DFT results

crystal, space group, theory, volume per atom [Å^3/atom]
N6Ti5Zr, "C2/m, no. 12", GGA-PBEsol, 9.8